PET-OMat-S (machine-learned potential) predicts that As₅HfLa₄ (I4) has an elastic stiffness coefficient c44 of 25.93 GPa, a νH of 0.259, a longitudinal wave speed cL in a polycrystal of 4.167 km s⁻¹, a polycrystalline shear wave velocity of 2.376 km s⁻¹ and a Debye characteristic temperature from elastic data of 260.7 K.